Q: What does TASK give for Tl4IrO4 [C2/m]?
A: The magnetic moment is 0.33 μB per atom.

Q: What does r²SCAN give for hexagonal CrO2Sn [P6_3/mmc] (+1.5% biaxial strain in the (11-20) plane, other dimensions held)?
A: The magnetic moment is 0.75 μB per atom.

Task: estimate the optB86b-vdW result for orthorhombic B2Co2MnNi [Fmm2] (+2.25% shear strain between [001] and [100]).
Answer: magnetic moment 0.84 μB per atom

Q: What does r²SCAN give for TaTi2CN2 [Cm]?
A: The magnetic moment is 0.30 μB per atom.

Q: What does WC give for CsVSSe2 [P-1]?
A: The magnetic moment is 0.17 μB per atom.

Task: estimate the GGA-PBEsol result for tetragonal La2MnO4 [I4/mmm] (at 16 GPa).
Answer: magnetic moment 0.00 μB per atom

Q: What does rev-vdW-DF2 give for orthorhombic Au2V [Cmcm]?
A: The magnetic moment is 0.00 μB per atom.

Task: estimate the HISS result for CaMnCr4Se8 [F-43m] (+1% uniaxial strain along [111], other dimensions held).
Answer: magnetic moment 1.21 μB per atom

Q: What does HSE give for LaMn2Ge2 [Fmmm]?
A: The magnetic moment is 1.66 μB per atom.
Experimentally, LaMn2Ge2 (ThCr2Si2 type, I4/mmm) has a saturation moment per atom of 0.6 μB (powder, 4.2 K, at 20 kOe, Faraday method).

Q: What does GGA-PBEsol give for monoclinic gadolinium pyrosilicate [C2/m] (at 20 GPa)?
A: The magnetic moment is 1.27 μB per atom.

Task: estimate the r²SCAN+D3(BJ) result for hexagonal C2N3Ta2Ti3 [P-6m2].
Answer: magnetic moment 0.25 μB per atom

Q: What does vdW-DF-cx give for monoclinic MnNbTe4 [P2/m] (on the lattice of IrMnTe4)?
A: The magnetic moment is 0.66 μB per atom.

Q: What does GGA-PBEsol give for Mn6InGaC2 [Fm-3m] (-2% uniaxial strain along [001])?
A: The magnetic moment is 0.80 μB per atom.

Task: estimate the GGA-PBEsol result for CsGdO2 [P63/mmc].
Answer: magnetic moment 1.75 μB per atom

Q: What does mBEEF give for hexagonal N5Nb3Ti2 [P-6m2]?
A: The magnetic moment is 0.19 μB per atom.

Q: What does r²SCAN+rVV10 give for rhombohedral O3TiV [R3c] (remark: not the ground state)?
A: The magnetic moment is 0.60 μB per atom.

Q: What does BEEF-vdW give for Mn2InGa2 [Cmmm] (remark: not the ground state)?
A: The magnetic moment is 1.36 μB per atom.

Q: What does HSE give for tetragonal AlCo2Fe [P4/mmm]?
A: The magnetic moment is 1.35 μB per atom.
Experimentally, AlCo2Fe (Fm-3m) has a saturation moment per atom of 1.32 μB (low temperature compared to Tc, SQUID magnetometry).

Q: What does r²SCAN+rVV10 give for tetragonal BrF5MnRb2 [I4mm]?
A: The magnetic moment is 0.33 μB per atom.

Task: estimate the HSE result for Mn2GaBi3 [P-4m2].
Answer: magnetic moment 1.34 μB per atom

Q: What does LDA+U give for rhombohedral F6FeLi [R-3] (remark: doubtful: it relaxed to a cell whose proportions differ from the given one's by over 8%)?
A: The magnetic moment is 0.38 μB per atom.

Q: What does LAK give for tetragonal AgCu2GaO4 [I-42m]?
A: The magnetic moment is 0.25 μB per atom.

Q: What does r²SCAN-L give for rhombohedral BaNi4O8 [R-3m]?
A: The magnetic moment is 0.15 μB per atom.

Task: estimate the HSE result for orthorhombic As4Co2La2NiPt [C222].
Answer: magnetic moment 0.37 μB per atom

Task: estimate the WC result for Sc3Co2Ga [P4/mmm] (-3.6% uniaxial strain along [001], other dimensions held).
Answer: magnetic moment 0.12 μB per atom

Task: estimate the GGA-PBEsol result for orthorhombic Co4Ni [Immm].
Answer: magnetic moment 1.42 μB per atom

Q: What does optB86b-vdW give for rhombohedral Ga3MnRu4 [R-3m] (remark: not the ground state)?
A: The magnetic moment is 0.29 μB per atom.

Task: estimate the HSE result for Zr2Co2Ag [Immm] (-0.75% biaxial strain in the (001) plane) (remark: doubtful: it relaxed to a cell whose proportions differ from the given one's by over 8%).
Answer: magnetic moment 0.26 μB per atom

Task: estimate the HSE result for Mg2NiAg [Fm-3m] (on the lattice of Mg2PtAg).
Answer: magnetic moment 0.00 μB per atom

Task: estimate the MS1 result for rhombohedral Co3Pt2 [R-3m].
Answer: magnetic moment 1.20 μB per atom

Task: estimate the DFT-LDA result for rhombohedral InO2V [R-3m].
Answer: magnetic moment 0.41 μB per atom

Task: estimate the mTASK result for monoclinic Fe2O7Sb2 [C2/m] (remark: not the ground state).
Answer: magnetic moment 0.75 μB per atom